- wurtzite GaN (P63mc), Mn on Ga's site next to interstitial Be, charge +2, spin 2, about Cs symmetry: HSE06 total beryllium spin population 0.01 electrons, total gallium spin population 0.09 electrons, total manganese spin population 3.89 electrons, total nitrogen spin population 0.01 electrons